Task: estimate the optPBE-vdW result for inverse perovskite Sc3InN.
Answer: N(E) within ~0.4 eV of EF 0.487 states/eV per atom

Task: estimate the PBEsol result for LaLi5F8 (lanthanum lithium fluoride) [I-4m2, tetragonal].
Answer: lowest Γ-point phonon frequency excluding acoustic modes (imaginary reported as negative) -44.58 cm-1

Q: What does MACE-MPA-0 (machine-learned potential) give for intermetallic Y3Rh2Ag [P4/mmm, tetragonal]?
A: The lowest Γ-point phonon frequency excluding acoustic modes (imaginary reported as negative) is 57.23 cm-1.

Task: estimate the HSE06 result for HgZn2SeTe2 [Imm2, orthorhombic] (uniaxially strained by -0.5% along [010]).
Answer: unit-cell edge length a 4.330 angstrom, unit-cell edge length b 4.333 angstrom, lattice parameter c 18.53 angstrom, ρ 6.359 g/cm³, average nearest-neighbor distance ⟨dNN⟩ 2.615 angstrom and minimum first-shell coordination distance d_min of Hg 2.685 angstrom

Q: What does r2SCAN give for Mg3CdTe4 [P-43m] (at 4 GPa)?
A: The atomic volume is 31 Å³/atom.

Q: What does HSE06 give for Cs4Cu3AgPo4 [I-42m, tetragonal]?
A: The computed band gap Eg is 1.0 eV.

Q: What does r2SCAN give for BaAg2GeS4 [I222]?
A: The lowest Γ-point phonon frequency excluding acoustic modes (imaginary reported as negative) is 47.44 cm-1, the directionally averaged lattice thermal conductivity κL at 300 K is 0.625 W/m·K and the average κL at 300 K (isotopically pure) is 0.628 W/m·K.

Task: estimate the LDA result for CdGa2GeAs4 [I-42m, tetragonal] (remark: without LO-TO splitting).
Answer: maximum zone-center phonon frequency (no LO-TO splitting) 271 cm-1